First-principles data

1. cubic ReTe<sub>2</sub> [Pa-3]: PW91 density of states within about 0.4 eV of the Fermi energy 0.930 states/eV per atom, spin polarisation near the Fermi level -39.51 %, maximum spin magnetic moment on a single atom 0.611 μB
2. monoclinic CrO<sub>8</sub>Ru<sub>2</sub>Ti [P2/m]: PBEsol (remark: doubtful) density of states within about 0.4 eV of the Fermi energy 0.676 states/eV per atom